DFT results

When Cd5TeS4 (I-4, no. 82) is calculated with the study of doping limits (r2SCAN+rVV10, against HSE06's band edges), the p-type Fermi level limit above Ev is 0.07 eV and the depth of the n-type pinning level below the bottom of the conduction band is -0.73 eV. We ran r²SCAN on Ca3Ir4Si4 (I-43m) and found that its volumetric mass density is 8.14 g/cc, its ΔE vs. competing phases is -11 meV atom⁻¹, its cohesive energy of the solid is 5.82 eV/atom and its electronic density of states at the Fermi level N(EF) is 0.46 per eV per atom. When Ti6Pd7Al16 (Fm-3m, no. 225) is calculated with r²SCAN, the calculated VBM–CBM gap is 0.00 eV. When Hf2BBi (P63/mmc, no. 194) is calculated with GGA-PBEsol, the net magnetization is 0.00 Bohr magnetons per atom. We ran the study of a defect (r2SCAN, against HSE06's band edges) on a F interstitial defect in Zn2TaN3 (Cmc21, no. 36) and found that its defect formation energy at mid-gap under the most favorable growth conditions is 2.75 eV and its midgap interstitial formation energy E_form relative to the elemental phase is -1.14 eV. We ran RPBE on a (001)-oriented surface of BaAs3 (C2/m, no. 12) and found that its H adsorption energy (RPBE) is 0.73 eV, its *CH3 adsorption energy ΔE from RPBE is 1.50 eV and its H adsorption energy minus CH3 adsorption energy (RPBE) is -0.77 eV. We ran HSE06+D3 on CdGa4Sb4S (Cm, no. 8) and found that its calculated VBM–CBM gap is 1.11 eV. We ran GGA-PBEsol on a (101)-oriented surface of V2Cr2C3 (C2/m, no. 12) (ISPIN = 1) and found that its work function Φ is 4.31 eV. We ran the study of doping limits (r2SCAN+rVV10, against HSE06's band edges) on Ag2In2Te3S (C2) and found that its depth of the n-type pinning level below the bottom of the conduction band is 0.15 eV and its p-type Fermi level limit above Ev is 0.00 eV. When a (101)-oriented surface of HfZrP (Pnma, no. 62) is calculated with the study of adsorption in HSE06 (starting from r2SCAN's structures), the adsorption energy E_ads of H at the HSE06 level is -1.416 eV. When Ba2CoO4 (P21/c) is calculated with HSE, the calculated direct band gap is 3.08 eV. When Tl2Zr3Se6 (C2/m, no. 12) is calculated with r²SCAN, the volumetric mass density is 6.35 g/cc, the ΔE vs. competing phases is 16 meV atom⁻¹, the cohesive energy of the solid is 4.61 eV/atom and the electronic density of states at the Fermi level N(EF) is 0.41 per eV per atom.